Crystal; Space group; System; Theory; Result
W2MoO9; Cmmm, orthorhombic; [010] axis strained uniaxially by -2.4%; PBEsol; "maximum first-shell bond length around tungsten 1.916 Å; average transverse strain 0.339 %"
WHfO4; Cmmm, orthorhombic; (001) in-plane biaxial strain of -2.4%; PBE; "maximum first-shell bond length around tungsten 2.063 Å; lattice strain Δd/d_0 of the (001) planes 2.868 %"
WGeSi; Cm, monoclinic; [001] axis strained uniaxially by -0.8%; PBEsol; "maximum first-shell bond length around tungsten 2.706 Å; average transverse strain 0.153 %"
W6Mo; Fmmm; +1% biaxial strain in the (010) plane; PBEsol; "maximum first-shell bond length around tungsten 2.763 Å; lattice strain Δd/d_0 of the (010) planes -0.859 %"
W2MoReTe8; Pm, monoclinic; (001) in-plane biaxial strain of +0.8%; PBE+D3(BJ); "maximum first-shell bond length around tungsten 2.917 Å; lattice strain Δd/d_0 of the (001) planes -1.275 %"
WMoS2Se2; Pm; +4.5% uniaxial strain along [100]; PBE+D3(BJ); "maximum first-shell bond length around tungsten 2.559 Å; average transverse strain -0.941 %"
TiWO5; Pm, monoclinic; under 7.5 GPa; PBEsol; "maximum first-shell bond length around tungsten 2.080 Å; dilatation ΔV/V -4.410 %"
ordered Ta0.5Nb0.5W; P2/m, monoclinic; (001) in-plane biaxial strain of -1%; PBEsol; "maximum first-shell bond length around tungsten 2.813 Å; lattice strain Δd/d_0 of the (001) planes 1.244 %"